With rev-vdW-DF2, we obtain for the reaction MoO2Br2* → MoO2Br* + Br* on Si-terminated tetragonal MoSi2(112) precovered with 5.6 I per nm² (1.24 nm² cell) (remark: the surface itself rearranges; the layer rearranges into a higher form than its reference, and a lower one may exist; the search may have missed a lower arrangement of the layer) a Mo-Br distance in the transition state (breaking bond) of 3.36 Å, a magnitude of the transition state's imaginary frequency (rigid slab) of 41 cm-1, a net Bader charge on the adsorbate in the transition state of -2.51 e and a zero-point correction to the forward barrier of -0.01 eV.